Simulation summary

Compound & System & Method & Remark & Result \\
\hline
first intermediate in the aqueous cleavage of the B-O bond of B(OH)2-OSi(OH)3 (a cluster model of borosilicate glass) by H2SO4 & 3 further explicit waters, etchant at 1 mol/L, its parts already together, associative path; at this point: adduct & B3LYP-D4/C-PCM & - & boron–oxygen separation along the bond to the leaving group 1.404 Å \\
the second intermediate in the aqueous cleavage of the B-O bond of B(OH)2-OSi(OH)3 (a cluster model of borosilicate glass) by NH3 & 3 further explicit waters, etchant at 1 mol/L, associative path; at this point: adduct & B3LYP-D4/C-PCM & - & boron–oxygen separation along the bond to the leaving group 1.573 Å; d(B–N) of the new bond 1.602 Å; angle θ between the newly formed bond and the bond to the leaving group (LG) 104 ° \\
the second transition state in the aqueous cleavage of the B-O bond of B(OH)F-OSi(OH)3 (a cluster model of borosilicate glass) by HF with H3O⁺ & 3 further explicit waters, etchant at 1 mol/L, its parts already together, associative path; at this point: H transfer & B3LYP-D4/C-PCM & - & boron–oxygen separation along the bond to the leaving group 1.533 Å; absolute value of the imaginary frequency 572 cm-1 \\
second transition state in the aqueous cleavage of the B-O bond of B(OH)2-OSi(OH)3 (a cluster model of borosilicate glass) by two HF & 3 further explicit waters, etchant at 1 mol/L, its parts already together, associative path; at this point: H transfer & B3LYP-D4/C-PCM & - & boron–oxygen separation along the bond to the leaving group 1.496 Å; absolute value of the imaginary frequency 478 cm-1 \\
second transition state in the aqueous cleavage of the B-O bond of [B(OH)2F-OSiH3]⁻ (a cluster model of borosilicate glass) by OH⁻ & 3 further explicit waters, etchant at 1 mol/L, dissociative path; at this point: B-O forms and 2 H transfers & B3LYP-D4/C-PCM & continuum solvation is poor at so high a charge & boron–oxygen separation along the bond to the leaving group 3.756 Å; absolute value of the imaginary frequency 248 cm-1; length of the partially formed B-O bond 1.994 Å; angle between the incoming and leaving groups at the reaction center 40 ° \\
the product complex of the gas-phase ligand exchange Ir(acac)(CO)2 + BCl3 → IrCl(CO)2 + BCl2OC(CH3)(CHC(CH3)(O)) & singlet; acac: acetylacetonate & ωB97X-D3(BJ) & - & B–O separation for the bond created by the reaction 1.46 Å; B-O Mayer bond order (bond formed by the reaction) 2.01 \\
gaseous B(OMe)3 & name: trimethoxyborane & ωB97X-D3(BJ) & - & central atom–ligand distance d(B–O) 1.368 Å; angle O-B-O 120 ° \\
second intermediate in the aqueous cleavage of the B-O bond of B(OH)2-OSi(OH)3 (a cluster model of borosilicate glass) by HF with HCl & 3 further explicit waters, etchant at 1 mol/L, its parts already together, associative path; at this point: adduct & B3LYP-D4/C-PCM & - & boron–oxygen separation along the bond to the leaving group 1.626 Å; d(B–F) of the new bond 1.401 Å; angle θ between the newly formed bond and the bond to the leaving group (LG) 102 ° \\
second transition state in the aqueous cleavage of the B-O bond of [B(OH)2F-OSiH3]⁻ (a cluster model of borosilicate glass) by water & 3 further explicit waters, in pure water, dissociative path; at this point: B-O forms & B3LYP-D4/C-PCM & - & boron–oxygen separation along the bond to the leaving group 3.439 Å; absolute value of the imaginary frequency 239 cm-1; length of the partially formed B-O bond 1.973 Å; angle between the incoming and leaving groups at the reaction center 87 ° \\
gaseous B(OiPr) & name: isopropoxoboron & ωB97X-D3(BJ) & - & distance between B and O 1.282 Å \\